α-quartz silica [#154], C-vacancy pair (C_Si–V_O), charge -1, spin 1/2, about C1 symmetry, nucleus: O with 2 Si at 1.60 to 1.62 Å, 2.81 Å from the atom with the most spin by r²SCAN on HSE06 geometries (remark: in a test radical the isotropic part was over 25% off the all-electron value) → ¹⁷O isotropic hyperfine coupling constant -12.0 MHz, anisotropic ¹⁷O hyperfine coupling constant b (A∥ = a + 2b) -3.45 MHz